Simulation summary

formula	symmetry	theory	theoretical E$_{g}$^dir [eV]
Ge4N4OS	Cm	vdW-DF-cx	2.835